{"formula": "Au(111) (clean surface)", "case": "Si atom (in C3H9Si; bonded to 3 C, and to Au of the surface) of the adsorbed product of the step SiMe3(NMe2) → SiMe3* + NMe2*, at a coverage of 0.86/nm²", "xc": "r²SCAN+rVV10", "remark": "the real surface's full reconstruction is left out; the product may have lower forms", "Si–C bond length [Å]": 1.87, "d(Si–Au_surf) [Å]": 2.40, "height above the topmost non-hydrogen atom of the adsorbate-free surface [Å]": 2.6}
{"formula": "Hf0.5Zr0.5O2 + 3.12 at.% Sr (cation basis), orthorhombic Pbca, antipolar, with 1.56% of O sites empty to balance the dopant charge", "case": "on a (111) polar-phase template at 0% epitaxial strain, in its own energetically favored orientation, one Zr16Hf15SrO63 quasirandom configuration", "xc": "LDA", "remark": "not checked against measurements", "min(a_pc, b_pc, c_pc) [Å]": 4.987, "length of the middle pseudocubic axis [Å]": 5.044, "longest pseudocubic lattice constant [Å]": 5.208}
{"formula": "a-InGaZnO4 obtained at a quenching rate of 3 K ps⁻¹", "case": "O atom (bonded to 2 In and 2 Zn; 2.75 Å from the defect) at an O vacancy with one H 2.2 Å away (charge -1; as H on metal; the missing O was bonded to 1 In, 1 Ga and 2 Zn; the metals nearest to the vacant site are Ga at 1.7 Å, Zn at 1.8 Å, Zn at 2.3 Å, In at 2.4 Å and Zn at 2.9 Å)", "xc": "r2SCAN", "remark": "not checked against measurements; a learned potential made the glass; metals trap two of the electrons, and in HSE06 such forms are almost never as stable as charge +1; without the cell's charged background, about 0.2 eV higher per unit of positive charge; with the core hole its sign may differ", "initial-state O 1s core-level binding energy shift relative to the O average in the defect-free film [eV]": -0.03, "O 1s binding energy shift in the initial-state approximation, relative to the same atom without the defect [eV]": -0.16}
{"formula": "amorphous oxide of In and Ga in the atomic ratio 1:5", "case": "O atom (bonded to 3 Ga; 3.78 Å from the defect) at interstitial H (charge +1; as a hydroxyl; nearest metals Ga at 2.4 Å, Ga at 2.5 Å, Ga at 2.6 Å, Ga at 3.0 Å and Ga at 3.4 Å)", "xc": "HSE06 on r²SCAN geometries", "remark": "such values missed their lab check; a learned potential made the glass", "¹⁷O quadrupolar coupling constant C_Q [MHz]": 4.98}
{"formula": "hexagonal ZnO (P63mc) in which Pb substitutes for 1.39% of the Zn (dopant concentration 5.9×10²⁰ cm⁻³)", "case": "neutral dopants in a periodic supercell, undoped r2SCAN lattice parameters, without SOC", "xc": "TASK on r²SCAN geometries", "remark": "not checked against measurements", "calculated host bandgap before doping [eV]": 2.066}
{"formula": "amorphous oxide of Ga and Zn in the atomic ratio 1:5", "case": "O atom (bonded to 4 Zn; 3.14 Å from the defect) at an O vacancy (charge 0; the missing O was bonded to 1 Ga and 3 Zn; nearest metals Ga at 1.5 Å, Zn at 1.6 Å, Zn at 2.7 Å, Zn at 2.8 Å and Zn at 3.1 Å)", "xc": "r2SCAN", "remark": "not checked against measurements; a learned potential made the glass; with the core hole its sign may differ", "initial-state O 1s core-level binding energy shift relative to the O average in the defect-free film [eV]": 0.50, "O 1s binding energy shift in the initial-state approximation, relative to the same atom without the defect [eV]": -0.04}
{"formula": "monoclinic HfO2", "sg": "P21/c, monoclinic", "case": "K atom occupying a Hf lattice site", "xc": "HSE06", "off-center distance of the K dopant, charge state +1 [Å]": 0.32}
{"formula": "otherwise H-terminated Si(110)", "case": "band of the bend of SiH bonded to two Cl and Ge (the higher in wavenumber of 2 such; one mode per cell) at the reacting site after the step SiHCl3(g) → SiHCl2* + Cl* (at two bonded surface atoms (bare Ge and bare Ge)), cell area 1.3 nm²", "xc": "r²SCAN+rVV10", "remark": "the product may have lower forms", "ω_harm [cm^-1]": 803, "ν̃_harm with H replaced by ²H [cm^-1]": 591}
{"formula": "ordered Hf0.5Zr0.5O2", "sg": "Pc, monoclinic", "case": "W atom occupying a Hf lattice site adjacent to a Sr atom occupying a Hf lattice site, polar orthorhombic phase, Hf and Zr in alternate (001) planes, charge +1, spin 1/2, about C1 symmetry, nucleus: O with 1 Hf at 2.08 Å, 1 O at 2.08 Å, 1 Zr at 2.10 Å and 1 Sr at 2.32 Å, with the most spin", "xc": "HSE06", "remark": "this charge is never the stable one", "¹⁷O isotropic hyperfine coupling constant [MHz]": -55.5, "anisotropic ¹⁷O hyperfine coupling constant b (A∥ = a + 2b) [MHz]": -96.7, "¹⁷O quadrupole coupling constant [MHz]": -10.1, "η": 0.37, "spin density integrated over the atom's Voronoi cell [electrons]": 0.599, "s-projected spin magnetization within the atom's PAW sphere [electrons]": 0.011}
{"formula": "amorphous Ga-Zn oxide (Ga:Zn = 1:2)", "case": "O atom (of a hydroxyl; neighbours Ga at 1.92 Å (which has 4 O), Zn at 2.01 Å (4 O), Zn at 2.28 Å (5 O); H at 1.025 Å; 1.02 Å from the defect) at interstitial H (charge +1; as a hydroxyl; nearest metals Ga at 2.2 Å, Ga at 2.4 Å, Zn at 2.5 Å, Zn at 2.7 Å and Zn at 2.9 Å), 1 eV broadening, energy scale calibrated to ZnO's measured peak", "xc": "r²SCAN with half a core hole", "remark": "such values missed their lab check; a learned potential made the glass", "photon energy at which the O K-edge absorption cross section first reaches 0.25 Mb [eV]": 533.83, "E_centroid (O K-edge XAS, 528–548 eV) [eV]": 540.54, "energy of the 1st of 2 peaks in the oxygen K-edge X-ray absorption spectrum [eV]": 539.1, "O K-edge photoabsorption peak location (no. 2 of 2) [eV]": 541.7}
{"formula": "(0001)-oriented wurtzite Al0.86B0.14N between short-circuited (110)-oriented WSi2 electrodes", "case": "8 cation planes thick, ordered alloy with zigzag chains of the rarer cation, tetragonal WSi2 strained to fit the film, single domain", "xc": "RPBE on r²SCAN+rVV10 geometries", "remark": "not checked against measurements; an interface reacted", "E_⊥ in the film (normal to the film plane, negative if opposing P) [MV/cm]": -2.7}
{"formula": "(100) crystal plane of beta-phase ZrF4, as a surface", "case": "reaction Zr(CH3COO)* + 3 F* → Zr vacancy + ZrF3(CH3COO)(g) at a top Zr atom (originally bonded to 6 F), 1.54 nm² surface cell", "xc": "r²SCAN+rVV10", "remark": "not checked against measurements", "E_des of the etch product [eV]": 4.24}
{"formula": "surface step Al(CH3CH(CH2)CH3)2* + CuCl* → Al(CH3CH(CH2)CH3)2Cl* + Cu* at θ-CuAl2 (101), Al/Cu termination", "xc": "harmonic transition-state theory on optB88-vdW//rev-vdW-DF2", "remark": "the same calculation in rev-vdW-DF2 missed its lab check on barriers; the saddle is only one stage's, and another may be higher; DFT didn't follow the whole path", "log10 of the forward rate constant in s⁻¹ at 200 °C, per site at unit coverages": 11.6, "log10 of the forward rate constant in s⁻¹ at 300 °C, per site at unit coverages": 11.6, "log10 of the forward rate constant in s⁻¹ at 400 °C, per site at unit coverages": 11.6, "log10 k_b (s⁻¹ per site, unit coverages) at 300 °C": 10.2}
{"formula": "orthorhombic antipolar polymorph of Hf0.5Zr0.5O2 with Pbca symmetry", "case": "on a (101) polar-phase template at -3% epitaxial strain, in its own energetically favored orientation, one Hf16Zr16O64 quasirandom configuration", "xc": "r2SCAN", "remark": "not checked against measurements", "min(a_pc, b_pc, c_pc) [Å]": 4.899, "length of the middle pseudocubic axis [Å]": 5.065, "longest pseudocubic lattice constant [Å]": 5.245}
{"formula": "InAs(110) (bare)", "case": "band of the symmetric Mo-O stretch of O bonded to In and Mo (one mode per cell) at the reacting site after the step MoO2Cl2 → MoO2Cl* + Cl*, cell area 1.6 nm²", "xc": "PBEsol", "remark": "not checked against measurements; the product may have lower forms", "absolute IR intensity A per cell (E-field perpendicular to the surface) [km/mol]": 0.0}
{"formula": "Ti", "sg": "P63/mmc", "case": "dissolved Os", "xc": "RPBE on r²SCAN geometries", "remark": "the same calculation in r2SCAN missed its lab check on differences between solutes; this route is in doubt", "equilibrium vacancy-mechanism diffusion activation energy Q, measured from its lowest-energy site [eV]": 2.71}